DFT results

Crystal	System	Theory	Remark	Zn 2p3/2 BE (vs. E_vac of the adsorbate-free surface, one-point calibration to experiment) [eV]
hydroxylated wurtzite ZnO(0001), with 5.6 bridging OH per nm²	surface Zn atom (bonded to 4 O; 1.3 Å below the adsorbate-free surface's top heavy atom; Zn-O 1.93 to 2.02 Å) beside reacted SiH4 (split into SiH3 (on O) and H (on Zn)), coverage 0.92 per nm²	r²SCAN ΔSCF on r²SCAN+rVV10 geometries	its lab check passed, but had no case like this; the slab has an unscreened polarization field; the slab's own field lowers the top's lines by roughly 0.2 eV against the substrate's; its calibration, in a metal, may not carry over; other products may be lower	1024.10